Calculations on the Bi_Se defect in ordered Mg₀.₅Cd₀.₅Se (P4̄m2) (sublattice concentration 1/16) with rMS-RPBEl yield a net spin moment of the cell of 0.999 μB and a largest spin moment on one atom of 0.264 μB. With HSE06, we obtain for the V_Al⁰ defect in Al₈Cu₃Ru (Pm3̄m) (24-atom cell, μi = μi(pure element)) (remark: doubtful: it includes the strain energy of another functional's geometry) a defect formation energy of 2.2 eV. With PBEsol+DMFT, we obtain for the (110) surface of MnNiSn (F-43m) (10.2 Å film) a largest lasting moment of a d shell in the paramagnet of 3.889 μB and a largest instantaneous moment of a d shell of 3.975 μB. With r2SCAN+D3(BJ)-ATM, we obtain for a sheet of ZrSnS3Se (Pmn21) (1 layer) (remark: doubtful) an ionization potential of 6.7 eV. With MACE-MPA-0 (machine-learned potential), we obtain for Pd2AuIn2 (P4/mbm) a volume of 19 Å³ per atom. With HSE12s, we obtain for the IrTi₃O (1 1 0) surface (Cmcm) (d_slab = 11.4 Å) (remark: doubtful: it includes the strain energy of another functional's geometry) a surface energy of 2.3 J/m². Calculations on Hg substituting for In (6-fold site) in Sr2In (P31m) (1 in 9) with vdW-DF2 (remark: doubtful: it includes the strain energy of another functional's geometry) yield a substitution energy of -0.3 eV. Calculations on Ni₂PTe₂ (P6₃/mmc) with r2SCAN+D3(BJ) yield a lattice constant a of 3.588 Å and a lattice constant c of 17.31 Å.